First-principles data

When ScZr2Ag3Al3 in Amm2 is calculated with HSE06, the ΔH_f is -0.3 eV/atom.

We ran HSE06 on Hf5Hg4Al in P4/mmm and found that its ΔH_f is -0.1 eV/atom.

We ran r2SCAN+rVV10 on Y4PtNi3 in No. 139 (remark: doubtful: it includes the strain energy of another functional's geometry) and found that its ΔH_f is -0.6 eV/atom.

We ran r2SCAN on CoTiO3 in No. 62 and found that its ΔH_f is -2.4 eV/atom. Experimentally, CoTiO3 (R-3) has a formation enthalpy of -291.5 kcal/mol, or -2.528 eV/atom (298 K).

We ran PBEsol on LiBiOSe in No. 129 and found that its ΔH_f is -1.1 eV/atom.

When SrVFeP2 in No. 119 is calculated with HSE06 (remark: doubtful: it includes the strain energy of another functional's geometry), the ΔH_f is -0.9 eV/atom.

When Zr4HfWN6 in No. 12 is calculated with PET-OMat-S (machine-learned potential), the ΔH_f is -1.3 eV/atom.

We ran optB88-vdW on Ta7Pd6 in R-3m (remark: doubtful: it includes the strain energy of another functional's geometry) and found that its ΔH_f is -0.2 eV/atom.

When ScAsS2 in No. 15 is calculated with r2SCAN+SOC (remark: doubtful: it includes the strain energy of another functional's geometry), the ΔH_f is -1.1 eV/atom.

When Rh2Ni in No. 12 is calculated with r2SCAN, the ΔH_f is 0.0 eV/atom.

When Li3BiSe4 in I-42m is calculated with r2SCAN+D3(BJ), the ΔH_f is -0.8 eV/atom.

We ran PBEsol on CaZn2O3 in No. 71 and found that its ΔH_f is -1.9 eV/atom.

We ran PET-OMat-S (machine-learned potential) on CaAgBi in No. 186 and found that its ΔH_f is -0.5 eV/atom.

When ordered BiSeI0.5Cl0.5 in No. 156 is calculated with LDA (remark: doubtful: it includes the strain energy of another functional's geometry), the ΔH_f is -0.7 eV/atom.

When Pt5PdSe12 in No. 12 is calculated with PET-MAD-S 1.6 (machine-learned potential) (remark: doubtful: it includes the strain energy of another functional's geometry), the ΔH_f is -0.4 eV/atom.

We ran PBEsol on In3GaNPAs2 in No. 8 and found that its ΔH_f is -0.1 eV/atom.

When Hf4PtGa in I422 is calculated with PBEsol, the ΔH_f is -0.6 eV/atom.

We ran HSE06 on YAg3Sb2 in No. 164 (remark: doubtful: it includes the strain energy of another functional's geometry) and found that its ΔH_f is -0.4 eV/atom.

When In2AlGaP2As2 in Ima2 is calculated with PBEsol, the ΔH_f is -0.3 eV/atom.

When Ga4SnSe8 in R3m is calculated with PBEsol, the ΔH_f is -0.4 eV/atom.

When GdNiSi in No. 109 is calculated with SevenNet-0 (machine-learned potential), the ΔH_f is -0.8 eV/atom.

When Sc2Se2Te in No. 71 is calculated with HSE06, the ΔH_f is -1.8 eV/atom.

When TaMoW2 in No. 225 is calculated with PET-MAD-S 1.6 (machine-learned potential), the ΔH_f is 0.0 eV/atom.

When Nb2Al in No. 139 is calculated with PBEsol, the ΔH_f is -0.2 eV/atom.